Calculations on the orthorhombic InSc₂N₃(001) surface in Immm, orthorhombic (t_film = 14.5 Å) with DFT (PBE) yield a surface energy of 2.5 J/m².
Calculations on the AlTi₂C MAX phase(10-10) surface (t_film = 5.3 Å) with PET-MAD-S 1.6 (machine-learned potential) yield a surface energy of 2.7 J/m².
Calculations on the cubic PdCo(001) surface in Fd-3m, cubic (t_film = 7.5 Å) with PW91 (remark: doubtful: it includes the strain energy of another functional's geometry) yield a surface energy of 1.8 J/m².
With DFT (PBE), we obtain for the monoclinic GeSiO₄(010) surface in P2₁/c, monoclinic (t_film = 8.7 Å) a surface energy of 0.8 J/m².
With vdW-DF-cx, we obtain for the orthorhombic SnSi₂CGe₂(010) surface in Imm2, orthorhombic (t_film = 3.8 Å) (remark: doubtful: it includes the strain energy of another functional's geometry) a surface energy of 0.9 J/m².
With DFT (r2SCAN), we obtain for the (010) surface of TiCoNi2Al2 in Amm2 (6.1 Å film) (remark: doubtful: the cell's symmetry or starting geometry may have kept it from a lower structure) a surface energy of 2.0 J/m².
Calculations on the (110) surface of ZrCd2 in I4/mmm (8.8 Å film) with PET-OMat-S (machine-learned potential) yield a surface energy of 1.1 J/m².
With DFT (PBEsol), we obtain for the orthorhombic AlY₂Si₂(100) surface in Immm, orthorhombic (t_film = 8.1 Å) a surface energy of 1.6 J/m².
With SevenNet-0 (machine-learned potential), we obtain for the (11-20) surface of MgZnSSe in P3m1 (10.0 Å film) a surface energy of 0.4 J/m².
With DFT (LDA), we obtain for the tetragonal LaSbTe(100) surface in P4/nmm, tetragonal (t_film = 6.5 Å) (remark: doubtful: it includes the strain energy of another functional's geometry) a surface energy of 1.1 J/m².
Calculations on the β-MoGe₂(101) surface (t_film = 9.3 Å) with DFT (r2SCAN) (remark: doubtful: it includes the strain energy of another functional's geometry) yield a surface energy of 1.7 J/m².
Calculations on the (010) surface of HfTiN2 in C2/m (4.6 Å film) with DFT (LDA) (remark: doubtful: it includes the strain energy of another functional's geometry) yield a surface energy of 3.4 J/m².
With rSCAN, we obtain for the (0001) surface of PbTi3 in P63/mmc (9.4 Å film) (remark: doubtful: it includes the strain energy of another functional's geometry) a surface energy of 1.4 J/m².
Calculations on the (101) surface of ThCr2Si2-type SrCo2P2 in I4/mmm (10.6 Å film) with DFT (PBEsol) yield a surface energy of 1.3 J/m².
With DFT (LDA), we obtain for the wurtzite AlSb(11-20) surface in P6₃mc, hexagonal (t_film = 13.0 Å) (remark: doubtful: it includes the strain energy of another functional's geometry) a surface energy of 0.6 J/m².
With PET-OMat-S (machine-learned potential), we obtain for the (11-20) surface of VNbC2 in P-6m2 (5.9 Å film) a surface energy of 2.3 J/m².
Calculations on the (110) surface of half-Heusler ZrCoSb in F-43m (4.3 Å film) with DFT (PBE) yield a surface energy of 1.6 J/m².
With DFT (LDA), we obtain for the trigonal InAgAu₃(11-20) surface in P3m1, trigonal (t_film = 9.2 Å) (remark: doubtful: it includes the strain energy of another functional's geometry) a surface energy of 1.1 J/m².
With EAM (force field), we obtain for the cubic Nb(311) surface in Im-3m, cubic (t_film = 4.0 Å) a surface energy of 2.1 J/m². As measured, Nb (Im-3m) has a mean surface energy of 2.1 J/m² (high temperature, near melting point).
Calculations on the orthorhombic AuNi₂Ir(110) surface in Pmmm, orthorhombic (t_film = 6.5 Å) with DFT (LDA) (remark: doubtful: it includes the strain energy of another functional's geometry) yield a surface energy of 2.4 J/m².
With PET-OMat-S (machine-learned potential), we obtain for the orthorhombic Ga₃In₂P₂As₃(010) surface in Imm2, orthorhombic (t_film = 4.1 Å) a surface energy of 0.4 J/m².
With DFT (PBEsol), we obtain for the monoclinic CuNiSe₂S₂(110) surface in P2/m, monoclinic (t_film = 5.8 Å) a surface energy of 0.3 J/m².
Calculations on the tetragonal CoLaSi(100) surface in P4/nmm, tetragonal (t_film = 6.1 Å) with DFT (PBE) yield a surface energy of 1.2 J/m².
With PET-OMat-S (machine-learned potential), we obtain for the monoclinic PtRuGeSi(001) surface in P2₁, monoclinic (t_film = 9.8 Å) a surface energy of 1.0 J/m².